DFT-PBEsol gives orthorhombic BaHfMgO6Ti (No. 47) (remark: doubtful) a harmonic mean of the directional hole effective masses of 1.419 m_e.
DFT (LDA) predicts that KBiTi2O6 (Pmm2) (remark: doubtful) has a harmonic mean of the directional hole effective masses of 1.469 m_e.
DFT-PBEsol gives alarsite (AlAsO4) ((0001)-plane biaxial strain: +1.5%) (remark: doubtful) a harmonic mean of the directional hole effective masses of 3.594 m_e.
WC gives wurtzite MgO (P = 3 GPa) a harmonic mean of the directional hole effective masses of 0.858 m_e.
PBEsol+D3(BJ) gives Janus SnSSe (P3m1) (+1% biaxial strain in the (0001) plane) a harmonic mean of the directional hole effective masses of 0.511 m_e, a strain energy Es of 1.712 meV per atom and a mean biaxial stress (tension positive) of 1.281 GPa.
GFN1-xTB (tight binding) gives hexagonal SSeW (No. 187) a harmonic mean of the directional hole effective masses of 0.723 m_e.
DFT-PBEsol predicts that 15R-CSi (No. 160) ((0001) in-plane biaxial strain of +1%, no out-of-plane cell relaxation) has a harmonic mean of the directional hole effective masses of 0.607 m_e, a strain energy Es of 3.840 meV per atom and a mean biaxial stress (tension positive) of 5.829 GPa. Measurements on unstrained CSi (alpha, wurtzite, P63mc) find a hole mass of 1 m_e (300 K).
DFT (LDA) gives Cu2ScGaO4 (P-3m1) (remark: doubtful) a harmonic mean of the directional hole effective masses of 1.428 m_e.
DFT-r2SCAN predicts that spinel CdIn2O4 ((110)-plane biaxial strain: +2.25%) (remark: doubtful) has a harmonic mean of the directional hole effective masses of 2.124 m_e.
DFT-PBE predicts that tetragonal I6K2PbSn (No. 123) has a harmonic mean of the directional hole effective masses of 0.089 m_e.
DFT-PBE gives InGaZnO4 (R3m) (-1% biaxial strain in the (0001) plane) (remark: doubtful) a harmonic mean of the directional hole effective masses of 1.008 m_e.
DFT (LDA) gives trigonal CaI6Pb2 (No. 156) ((0001)-plane biaxial strain: -0.75%) a harmonic mean of the directional hole effective masses of 0.700 m_e, a strain energy Es of 0.441 meV per atom and a mean biaxial stress (tension positive) of -0.234 GPa.
r2SCAN+D3(BJ) gives monoclinic GeO8Sn3 (No. 10) (remark: doubtful) a harmonic mean of the directional hole effective masses of 3.495 m_e.
DFT-PBE gives hexagonal Mg2SeTe (No. 187) (remark: doubtful) a harmonic mean of the directional hole effective masses of 0.327 m_e.
DFT (LDA) predicts that Li2TiO3 (C2/c) (remark: doubtful) has a harmonic mean of the directional hole effective masses of 1.108 m_e.
GLLB-SC predicts that hexagonal C2SiZr (No. 186) ((0001)-plane biaxial strain: -2%) has a harmonic mean of the directional hole effective masses of 0.734 m_e.